Computed values

[vdW-DF-cx] BaFeSi4O10 in P4/ncc: calculated Eg^dir = 1.22 eV